Relaxed structures from a DFT study of Be on B's site next to a vacancy of N in BN (P63/mmc); at the measured lattice

They can include metastable forms, forms that only their symmetry keeps from distorting, and reference structures, such as a clean host or a free molecule. Many lattices were held, and may come from another functional. Learned potentials proposed many of the starting structures, and made any amorphous part.

A supercell with the defect (83 B, 1 Be and 83 N atoms, charge +1, net moment 1 μB), relaxed in HSE06:
167
Lattice="-8.764 6.5056 -6.661 -8.764 6.5056 6.661 8.764 6.5056 -6.661" pbc="T T T"
N -1.242 13.835 -12.015
B -3.758 9.396 -8.351
B -1.256 9.395 -8.363
B 1.251 9.395 -8.359
N -2.506 10.117 -8.367
N -0.002 10.117 -8.383
N 2.503 10.117 -8.364
B -5.008 11.565 -8.355
B -2.505 11.565 -8.376
B -0.004 11.565 -8.379
N -3.757 12.286 -8.366
N -1.253 12.285 -8.38
B -3.755 13.731 -8.362
B -1.254 13.732 -8.375
N -2.505 14.454 -8.363
B -6.261 9.399 -8.332
B 3.756 9.396 -8.344
N -5.01 10.118 -8.345
N -6.261 12.288 -8.342
B -6.259 13.733 -8.338
N -5.009 14.455 -8.341
B -5.005 15.899 -8.329
N -6.261 16.624 -8.291
Be 7.298 5.917 -5.987
B 4.991 5.78 -5.134
B -7.368 5.875 -5.081
N -7.53 7.246 -5.09
N 5.01 7.242 -5.112
B -8.803 8.007 -5.144
B 6.267 7.986 -5.136
N -10.03 15.935 -5.084
B -8.76 16.476 -5.077
N -6.248 5.063 -5.027
N -3.75 5.074 -4.997
N -1.254 5.075 -4.988
N 1.242 5.075 -4.976
N 3.735 5.071 -4.995
B -4.975 5.808 -5.009
B -2.495 5.801 -4.993
B -0.002 5.799 -4.984
B 2.493 5.798 -4.983
N -5.008 7.244 -5.007
N -2.504 7.244 -4.99
N -0.002 7.245 -4.984
N 2.502 7.245 -4.996
B -6.248 7.98 -5.026
B -3.748 7.971 -4.994
B -1.249 7.967 -4.986
B 1.253 7.966 -4.986
B 3.761 7.962 -5.025
N -8.761 9.436 -4.995
N -6.261 9.413 -4.999
N -3.756 9.412 -4.988
N -1.253 9.412 -4.98
N 1.249 9.412 -4.981
N 3.754 9.413 -4.991
B -10.025 10.147 -4.987
B -7.513 10.145 -4.981
B -5.004 10.134 -4.989
B -2.502 10.134 -4.983
B 0 10.133 -4.978
B 2.503 10.132 -4.979
N -10.02 11.592 -4.973
N -7.511 11.588 -4.973
N -5.007 11.578 -4.982
N -2.505 11.579 -4.976
N -0.004 11.58 -4.967
B -8.768 12.301 -4.978
B -6.256 12.296 -4.981
B -3.754 12.299 -4.982
B -1.253 12.301 -4.98
N -6.256 13.746 -4.99
N -3.756 13.747 -4.984
N -1.256 13.747 -4.975
N -8.766 13.754 -4.996
B -7.505 14.44 -5.001
B -10.027 14.457 -5.017
B -5.001 14.462 -4.991
B -2.503 14.469 -4.984
N -7.496 15.916 -5.023
N -5.004 15.915 -4.998
B -6.233 16.625 -5.015
B -2.504 2.895 -1.661
B -0.001 2.897 -1.656
N -3.756 3.613 -1.684
N -1.253 3.614 -1.664
N 1.25 3.614 -1.672
B -6.262 5.059 -1.7
B -3.757 5.06 -1.682
B -1.253 5.062 -1.669
B 1.252 5.062 -1.677
N -7.513 5.78 -1.723
N -5.01 5.781 -1.694
N -2.506 5.783 -1.674
N -0.002 5.784 -1.667
B -7.516 7.228 -1.704
B -5.011 7.228 -1.685
B -2.507 7.228 -1.666
B -0.001 7.228 -1.658
N -8.765 7.949 -1.707
N -6.262 7.949 -1.694
N -3.758 7.951 -1.675
N 1.251 7.952 -1.653
B -11.268 9.393 -1.689
B -8.766 9.395 -1.691
B -6.264 9.396 -1.679
B -3.762 9.394 -1.655
N -12.521 10.117 -1.671
N -10.017 10.117 -1.683
N -7.513 10.118 -1.682
N -5.009 10.118 -1.666
B -12.519 11.562 -1.668
B -10.017 11.563 -1.676
B -7.514 11.563 -1.677
B -5.013 11.563 -1.658
N -11.27 12.285 -1.671
N -8.765 12.286 -1.678
N -6.26 12.286 -1.678
B -13.772 13.733 -1.659
B -11.27 13.732 -1.678
B -8.766 13.731 -1.682
B -6.261 13.732 -1.678
N -12.523 14.454 -1.675
N -10.018 14.454 -1.69
N -7.513 14.455 -1.692
N -5.007 14.454 -1.677
N -1.254 7.953 -1.644
B -1.256 9.393 -1.599
B 1.256 9.394 -1.624
N -2.505 10.119 -1.602
B -15.02 11.562 -1.623
N -13.775 12.285 -1.649
N -3.754 12.286 -1.617
B -3.759 13.735 -1.63
N -15.027 14.454 -1.646
N -2.503 14.455 -1.619
N -0.001 10.122 -1.549
B -2.529 11.552 -1.491
B 0.015 11.556 -1.464
B -1.252 13.761 -1.495
N -1.256 12.29 -1.233
N -2.575 11.529 1.314
B -2.563 10.148 1.522
N -2.511 2.925 1.668
B -3.763 3.635 1.684
N -6.265 5.074 1.693
N -3.762 5.083 1.696
B -7.516 5.796 1.691
B -5.017 5.797 1.695
B -2.512 5.8 1.688
N -7.52 7.241 1.693
N -5.019 7.241 1.698
N -2.51 7.249 1.674
B -8.769 7.965 1.686
B -6.271 7.965 1.694
B -3.774 7.963 1.688
N -11.27 9.411 1.674
N -8.772 9.41 1.683
N -6.275 9.409 1.691
N -3.78 9.399 1.67
B -12.509 10.133 1.666
B -10.016 10.134 1.675
B -7.521 10.135 1.686
B -5.028 10.134 1.675
N -7.515 5.78 5.112
B -7.511 7.233 5.059
N -8.765 7.95 5.054
